Crystal  Space group  Functional  Result
CaBiSiO4Cl  P2/c  HSE  calculated minimum direct band gap 3.97 eV
Y2RhSi2  C2/m  r²SCAN  volume per atom 19.6 Å³ per atom
LaOsO4  Cmc21  HSE  volume per atom 13.0 Å³ per atom
Bi8Ni12O37  P23  r²SCAN  density ρ 7.85 g/cc; energy relative to the most stable decomposition products 22 meV atom⁻¹; E_coh 4.15 eV per atom; D(EF) 0.41 per eV per atom